bare AlN(10-10), band of the Al-O stretch of O bonded to Al and Mo (mixed with the Mo-O stretch of O bonded to Al and Mo; motion of the slab's own bonds; one mode per cell) at the reacting site after the step MoO2Cl2 → MoO2Cl* + Cl*, 0.9 nm² surface cell / PBEsol (remark: not checked against measurements; the product may have lower forms) / out-of-plane IR intensity per cell 12 km/mol
β-Si3N4(0001) functionalized with NH2 at 6.0/nm² and NH at 6.0/nm², band of the bend of NH bonded to two Si (the 3rd highest in wavenumber of 3 such; one mode per cell) at the reacting site after the step N-H* + SiMe3Cl → N-SiMe2Cl* + CH4, 1.5 nm² surface cell / rev-vdW-DF2 (remark: not checked against measurements; the product may have lower forms) / out-of-plane IR intensity per cell 0.4 km/mol
α-cristobalite SiO2(101) with 4.9 single silanols per nm², band of the antisymmetric C-H stretch of CH2 bonded to C and Si (mixed with the antisymmetric C-H stretch of CH2 bonded to two C; one mode per cell) at the reacting site after the step O-H* + Si(nPr)(OMe)3 → O-Si(nPr)(OMe)2* + MeOH, 1.6 nm² cell / r2SCAN+rVV10 (remark: not checked against measurements; the product may have lower forms) / out-of-plane IR intensity per cell 0.0 km/mol
4H-SiC(0001) with one Si–OH bond at every outermost Si atom, band of the rock of CH3 bonded to Si (mixed with the antisymmetric Si-C stretch of CH3 bonded to Si; the 3rd highest in wavenumber of 3 such; 2 modes per cell) at the reacting site after the step O-H* + SiMe3(NMe2) → O-SiMe3* + HNMe2, 1.0 nm² surface cell / PBEsol (remark: not checked against measurements; an idealized termination; the product may have lower forms) / out-of-plane IR intensity per cell 0.4 km/mol
bare Si(001) slab with the (2×1) reconstruction, band of the O-H stretch of OH bonded to Si (one mode per cell) at the reacting site after the step H2O(g) → OH* + H* (at the two atoms of one dimer (bare Si and bare Si)), 2.4 nm² surface cell / PBEsol (remark: not checked against measurements; the product may have lower forms; rough, from few k-points) / absolute IR intensity A per cell (E ∥ surface, both directions summed) 96 km/mol
α-Al2O3(0001) (hydroxylated, terminal OH: 5.1 nm⁻², bridging OH: 5.1 nm⁻²), band of the bend of OH bonded to Al (mixed with the antisymmetric Al-O stretch of OH bonded to three Al; bend of OH bonded to three Al; 7 modes per cell), 1.4 nm² surface cell / PBEsol (remark: not checked against measurements) / out-of-plane IR intensity per cell 500 km/mol
H-terminated Ge(100)-(2×1) (one H per dimer atom), band of the rock of CH3 bonded to C (mixed with the rock of CH2 bonded to C and N; the 3rd highest in wavenumber of 4 such; one mode per cell) at the reacting site after the step Ge-H* + Hf(NEtMe)4 → Ge-Hf(NEtMe)3* + HNEtMe, 1.3 nm² surface cell / PBEsol (remark: not checked against measurements; the product may have lower forms) / out-of-plane IR intensity per cell 0.1 km/mol
OH-terminated monoclinic HfO2(001) (7.6 bridging OH nm⁻²), band of the bend of OH bonded to two Hf (the highest in wavenumber of 5 such; one mode per cell) at the reacting site after the step O-H* + HfCl4 → O-HfCl3* + HCl, 1.1 nm² surface cell / r2SCAN+rVV10 (remark: not checked against measurements; the product may have lower forms) / out-of-plane IR intensity per cell 0.1 km/mol
otherwise H-covered Si0.25Ge0.75(001)-2×1, band of the symmetric Ge-H stretch of GeH3 bonded to Si (2 modes per cell) at the reacting site after the step Ge2H6(g) → GeH3* + GeH3* (at the two atoms of one dimer (bare Si and bare Si)), 2.5 nm² cell / PBEsol (remark: not checked against measurements; the product may have lower forms; rough, from few k-points) / absolute IR intensity A per cell (E ∥ surface, both directions summed) 130 km/mol
pristine Ru(0001), band of the antisymmetric C-H stretch of CH3 bonded to O (2 modes per cell) at the reacting site before the step OMe* + H* → MeOH (earlier: MeOH dissociates at a bond to H), 1.0 nm² surface cell / r2SCAN+rVV10 (remark: not checked against measurements) / out-of-plane IR intensity per cell 0.3 km/mol
2×1-reconstructed (001) face of Si0.5Ge0.5 otherwise covered with hydrogen, band of the rock of SiH3 bonded to Si (mixed with the motion of the slab's own bonds; 4 modes per cell) at the reacting site after the step Si2H6(g) → SiH3* + SiH3* (at the two atoms of one dimer (bare Si and bare Si)), 2.5 nm² surface cell / PBEsol (remark: not checked against measurements; the product may have lower forms; rough, from few k-points) / absolute IR intensity A per cell (E ∥ surface, both directions summed) 63 km/mol